Calculated properties

Ba on Zn's site in ZnInGaO4 [R3m] was studied in DD-RSH-CAM (remark: this charge state isn't settled), where its Ba–O nearest-neighbour bond length for charge +2 equals 2.35 Å and its Ba off-site displacement, q = +2 equals 1.00 Å.
Ba on Zr's site in HfZrO4 [Cmmm] was studied in DD-RSH-CAM (remark: this charge state isn't settled), where its Ba–O nearest-neighbour bond length for charge +2 equals 2.36 Å, its Ba off-site displacement, q = +2 equals 0.57 Å, its Ba–O nearest-neighbour bond length for charge -1 equals 2.39 Å, its Ba off-site displacement, q = -1 equals 0.44 Å, its Ba–O nearest-neighbour bond length for charge -2 equals 2.40 Å and its Ba off-site displacement, q = -2 equals 0.31 Å.